Bi3 O7 Sb1 [P-1] was studied in r²SCAN, where its r2SCAN electronic dielectric constant equals 5.29.

Within r2SCAN+rVV10, Ga2 Si1 Te1 [I-42d] is found to have an atomic volume of 25.5 Å³ per atom.

ordered Zr$_{0.0625}$Ti$_{0.9375}$O$_{2}$ [P-4m2] was studied in r2SCANh, where its mass density equals 3.98 g cm⁻³ and its E$_{hull}$ (compound itself excluded from the hull) equals 11 meV per atom.

Ga1 In1 Te1 [Cmcm] was studied in r2SCAN+rVV10, where its bulk elastic modulus equals 38 GPa.

A neutral O vacancy in Mg3Al14O24 [Cm] (O-rich) was studied in r²SCAN, where its formation energy E$_{f}$ equals 6.88 eV.

Within r²SCAN, Ba2 Ga1 Mg16 [R3m] is found to have a formation energy of -0.08 eV atom⁻¹.

The (11-1) surface plane of Ba8 Bi4 O17 [Cm] was studied in r²SCAN (remark: perhaps lowered by a distortion), where its surface energy equals 0.68 J/m^2.

Within GGA-PBEsol, the (110) surface plane of O6 Ta2 V1 [P4$_{2}$/mnm] is found to have a WF of 4.32 eV.

Within an optimally tuned hybrid with spin-orbit coupling, In5 Lu6 O18 Sb1 [Cm] is found to have a theoretical VBM–CBM gap of 2.72 eV.

Within HSE, O6 Pb4 Ti1 [Cc] is found to have a theoretical VBM–CBM gap of 3.29 eV.

Within r2SCAN+rVV10, Co1 Te2 [P-3m1] is found to have an E$_{exfol}$ of 38.5 meV/Å² and an exfoliation energy E$_{exf}$ (dispersion term omitted) of 21.02 meV/Å².

C2 K2 Pt1 [P-3m1] was studied in G0W0 with spin-orbit coupling, where its theoretical VBM–CBM gap equals 1.70 eV.